According to DFT-HSE06, In3AlO6 (space group Cmc21) (on the lattice of Lu3AlO6) (remark: doubtful: the result may have an error that comes from the set-up or the analysis) has an average In-site bond length (7 nearest neighbors) of 2.358 Å.